GdMgRuB6 in Pbam, temperature: 300 | Boltzmann equation in r²SCAN (remark: without scattering by spins) | isotropic average of the lattice thermal conductivity at room temperature at the r2SCAN level 31.4 W m⁻¹ K⁻¹ | lattice thermal conductivity along the least conductive direction at room temperature (BTE, r2SCAN) 26.79 W m⁻¹ K⁻¹ | max-to-min anisotropy ratio of the phonon thermal conductivity at room temperature from r²SCAN BTE calculations 1.51
NiPd(BO3)2 in R-3, temperature: 300 | Boltzmann equation in r²SCAN+U | average frequency-normalised phonon broadening at room temperature from r2SCAN+U Boltzmann transport calculations 0.80 % | κ_C/(κ_P + κ_C) at room temperature (r2SCAN+U phonon BTE) 0.84 %